We ran r²SCAN+rVV10 on S substituting for P in SrScP in P4/nmm (1 in 8) and found that its density of states N(E) averaged over approximately E_F ± 0.4 eV is 0.753 states/eV per atom.

We ran SOGGA on Pd substituting for Ni (next to 1 Mn and 7 Zn) in MnNi3Zn2 in P-3m1 (1 in 18) and found that its density of states N(E) averaged over approximately E_F ± 0.4 eV is 0.547 states/eV per atom, its electron spin polarization in an energy window around E_F is -18.33 %, its total magnetization of the cell is 26.44 Bohr magnetons and its largest single-site spin moment (m_max) is 3.313 Bohr magnetons.

When CuPdAu7 in P312 is calculated with DFT-LDA, the density of states N(E) averaged over approximately E_F ± 0.4 eV is 0.326 states/eV per atom.

We ran HSE06 hybrid DFT on Ag substituting for Ru in La2RuCo3 in P63/mmc (1 in 6) and found that its density of states N(E) averaged over approximately E_F ± 0.4 eV is 0.576 states/eV per atom.

When hexagonal Hf4AlC2Te in #187 is calculated with BLYP, the density of states N(E) averaged over approximately E_F ± 0.4 eV is 0.278 states/eV per atom.

We ran DFT (PBEsol) on Cd substituting for Ti in NiAs-type TiSe in P63/mmc (1 in 18) and found that its density of states N(E) averaged over approximately E_F ± 0.4 eV is 0.669 states/eV per atom.

When neutral N_Al (next to 4 C) in trigonal AlNbCN in #156 (36-atom cell) is calculated with HISS, the density of states N(E) averaged over approximately E_F ± 0.4 eV is 0.130 states/eV per atom.

We ran DFT (PBEsol) on Mo substituting for Fe (next to 3 Fe and 5 Si) in Fe11Si5 in Pm-3m (1 in 22) and found that its density of states N(E) averaged over approximately E_F ± 0.4 eV is 0.781 states/eV per atom, its electron spin polarization in an energy window around E_F is 30.24 %, its total magnetization of the cell is 22.94 Bohr magnetons and its largest single-site spin moment (m_max) is 2.553 Bohr magnetons.

When S_Se in rhombohedral La2RhSe in #166 (1 in 7) is calculated with r2SCAN meta-GGA, the density of states N(E) averaged over approximately E_F ± 0.4 eV is 0.526 states/eV per atom.

We ran r2SCAN meta-GGA on La substituting for Ba in Ba2MgZn3Si4 in P-4m2 (1 in 8) and found that its density of states N(E) averaged over approximately E_F ± 0.4 eV is 0.215 states/eV per atom.

We ran r2SCAN meta-GGA on neutral Sr_Y (site 1 of 3) in tetragonal SrY3Zn4 in #123 (32-atom cell) and found that its density of states N(E) averaged over approximately E_F ± 0.4 eV is 0.683 states/eV per atom.

We ran r²SCAN+D3(BJ) on neutral v_Te (site 2 of 5) in orthorhombic La2Te5 in #63 (28-atom cell) and found that its density of states N(E) averaged over approximately E_F ± 0.4 eV is 0.281 states/eV per atom.